Computed values

With r2SCAN, we obtain for the CuCrP₂Se₆(001) surface in C2 an ionization potential of 5.23 eV.
Calculations on the cubic InN(110) surface with r2SCAN yield an ionization potential of 5.27 eV.
Calculations on the ordered ZnTe₀.₈S₀.₂(100) surface in Imm2 with r2SCAN+rVV10 yield an ionization potential of 5.56 eV.
With r2SCAN+rVV10, we obtain for the LiSiBO₄(100) surface in I-4 an ionization potential of 7.71 eV.
Calculations on the (010) surface of BeSnAsP in Cc with r2SCAN+rVV10 yield an ionization potential of 5.23 eV.
Calculations on the Ba₂GeTe₂Se₂(10-1) surface in P2₁/m with r2SCAN+rVV10 yield an ionization potential of 4.33 eV.
With r2SCAN+rVV10, we obtain for the C₆H₈N₄S(100) surface in C2/c an ionization potential of 5.60 eV.
With r2SCAN, we obtain for the TbMnO₃(100) surface in Pnma (remark: 4f levels left out) an ionization potential of 4.70 eV.